Compound	Space group	Case	Method	Remark	Result
Sr2H2BrI	P4mm	Te substituting for Br, 1 in 4	HSE06	-	calculated maximum gap around the Fermi energy 2.533 eV; calculated energy gap between occupied and unoccupied states 0.991 eV; net magnetic moment of the simulation cell (spin only) 1 μB; maximum site-projected spin moment 0.626 μB
orthorhombic Cd3ZnSe2Te2	Pmm2	neutral antisite Cd on the Te sublattice (Cd(Te)) (next to 4 Cd), 32-atom cell, from the pure elements	LDA	doubtful: it includes the strain energy of another functional's geometry	formation energy E_f 2.52 eV
Zr2WVC4	R3m	(11-20) surface, 6.3 Å film	r2SCAN+SOC	-	work function Φ 3.56 eV
trigonal Co2PtNi9	P-3m1	-	MACE-MPA-0 (machine-learned potential)	-	polycrystalline transverse sound velocity 3.139 km/s; elastic Debye temperature θD 463.7 K
Fe4Al3Si	P4/mmm	(110) surface, 6.0 Å film	PBEsol	-	average nearest-neighbour interatomic distance 2.404 angstrom; separation of the film's two opposite outermost atomic planes 4.230 angstrom; shortest interatomic distance 2.310 angstrom
Sc2Pd2Pb	P4/mbm	-	SevenNet-0 (machine-learned potential)	-	shear modulus (VRH average) 20.78 GPa; aggregate Young's modulus Y (VRH) 58.16 GPa; elastic stiffness constant C11 123.7 GPa; elastic stiffness constant C12 94.37 GPa; elastic stiffness constant C13 79.58 GPa; elastic stiffness constant C33 117.1 GPa
rhombohedral TiSnPtS6	R3	atomically thin sheet, 1 layer	r2SCAN+D3(BJ)	-	average nearest-neighbour interatomic distance 2.411 angstrom; separation of the outermost nuclei along the surface normal 2.777 angstrom; unit cell dimension a 6.115 angstrom
tetragonal MgPd5Te	P4/mmm	substitutional I on the Te site (I(Te)), 1 in 4	r2SCAN+SOC	-	DOS near EF (about ±0.4 eV) 0.325 states/eV per atom